Calculated properties

HSE06 on r2SCAN geometries run on amorphous phase of InGaZnO4 (3 K/ps quench), O atom (bonded to 3 In and 1 Ga at 1.98 to 2.34 Å), sample 5, generated by quenching, no defect introduced (remark: such values missed their lab check; a learned potential made the glass) finished: C_Q (e²qQ/h) of ¹⁷O = -2.89 MHz